Calculated properties

## B19 AuTi martensite
r2SCAN meta-GGA results
total magnetic moment per atom: 0.51 Bohr magnetons per atom